First-principles data

At the PBEsol ΔSCF on r²SCAN+rVV10 geometries level, a Hf atom (bonded to 4 Cl, and to O and N of the surface) of intact adsorbed HfCl4 on aminated monoclinic HfO2(001) with 3.8 × 10¹⁴ cm⁻² bridging NH2 and 3.8 × 10¹⁴ cm⁻² bridging OH (coverage 0.95 per nm²) (remark: its lab check passed, but had no case like this; the surface is metastable, as it has a lower form; its calibration, in a metal, may not carry over; less sure for a transition metal in a compound) shows a Hf 4f7/2 BE (vs. E_vac of the adsorbate-free surface, one-point calibration to experiment) of 21.17 eV.